Calculated properties

| Compound | Case | Theory | Remark | ²⁹Si isotropic hyperfine coupling constant [MHz] | ²⁹Si dipolar hyperfine coupling T (A∥ = a_iso + 2T) [MHz] |
|---|---|---|---|---|---|
| c-silicon | Fe(i)–Zn(Si) complex, charge 0, spin 2, about Cs symmetry, nucleus: Si with 3 Si at 2.34 to 2.35 Å, 1 Zn at 2.43 Å and 1 Fe at 2.74 Å, 2.74 Å from the atom with the most spin | DD-PBE0 on HSE06 geometries | the isotropic part lacks core polarization | -15.1 | -1.88 |